r²SCAN gives monoclinic Au1 Ir1 La1 Sn2 (P2<sub>1</sub>/m) a quadrupole coupling size (Au) of 87.2 MHz and a highest NQR line (Au) of 44.0 MHz.